Simulation summary

Co7Cr (space group P-6m2, no. 187)
functional: r2SCAN
remark: doubtful
incompressibility: 112 GPa

Ni7Ti (space group P-6m2, no. 187), on the lattice of VNi7
functional: r2SCAN
remark: doubtful
incompressibility: 244 GPa